Calculations on the Pt2TlSi (103) surface in #59 with PBEsol yield a workfunction of 4.48 eV.